Simulation summary

At the PET-MAD-S 1.6 (machine-learned potential) level, ZnTiF₆ (#225) shows a lowest optical phonon frequency at Γ (imaginary shown as negative) of -38.19 cm-1.